DFT results

r2SCAN+rVV10+SOC gives a neutral Sn-on-Sb antisite (site 2 of 2) in Sc8SnSb5 (space group I-4) (28-atom cell) a mean density of states in a window of roughly ±0.4 eV centred on EF of 0.902 states/eV per atom.
LDA predicts that orthorhombic TiMoAl₄ (space group #74) has a mean density of states in a window of roughly ±0.4 eV centred on EF of 0.598 states/eV per atom and a largest local spin magnetic moment μ_spin of 0.000 μ_B.
LDA predicts that Sb substituting for Ni in NiCo2S4 (space group I41/amd) (1 in 4) has a mean density of states in a window of roughly ±0.4 eV centred on EF of 0.526 states/eV per atom.
HSE06 gives Pb substituting for Sb in Ca6NiSb2 (space group P-62m) (1 in 12) a mean density of states in a window of roughly ±0.4 eV centred on EF of 0.500 states/eV per atom.